At the PBEsol level, YScN2 (P4/mmm) shows a cell volume per atom of 12.8 Å^3/atom.
At the PET-OMAD-S (machine-learned potential) level, HfTiC2 (C2/m) (+3.6% biaxial strain in the (100) plane, other dimensions held) shows a strain-induced change in total energy of 47.21 meV atom⁻¹ and a mean in-plane stress σ_∥ (positive = tensile) of 17.64 GPa.
At the PBEsol level, orthorhombic MnFeCo2Ni4 (Pmm2) (-0.5% strain applied along the [001] axis) shows a cell volume per atom of 10.6 Å^3/atom.
According to PET-OMat-S (machine-learned potential), tetragonal LaCrAsS (P4/nmm) has a cell volume per atom of 23.7 Å^3/atom.
At the PBEsol level, rhombohedral ZnAu2PbSn2 (R3m) shows a cell volume per atom of 23.7 Å^3/atom.
According to PBE, orthorhombic TiTaO4 (Pmn2_1) (in the TiVO4 lattice) has a net spin moment of 0.05 μ_B/atom.
According to PBE, a sheet of Zr2Se3S has a VBM depth below vacuum of 5.75 eV.
According to PBE, orthorhombic HfSnSe4 (Cmmm) has a formation energy of -0.65 eV atom⁻¹.
According to PET-OMat-S (machine-learned potential), CoPd2Ni (P3m1) has an elastic stiffness coefficient c44 of 45.99 GPa, a Poisson's ratio ν_H in the Hill approximation of 0.345, a v_L (polycrystal) of 4.957 km s⁻¹, a v_t (polycrystal) of 2.413 km s⁻¹ and a θ_D^el of 340.7 K.
At the PBEsol level, rhombohedral ordered Ta0.25Nb0.75N (R-3m) (at p = 2.5 GPa) shows a density of states within about 0.2 eV of the Fermi energy of 0.437 states/eV per atom.
At the r2SCAN level, rhombohedral Mg3ScGaO6 (R3m) (+1.5% [1-100]/[0001] shear strain) shows a CBM effective mass of 0.51 m_e.
At the PBEsol level, tetragonal Sr2SnZrO6 (P4/mmm) (at p = 3 GPa) shows a cell volume per atom of 13.4 Å^3/atom.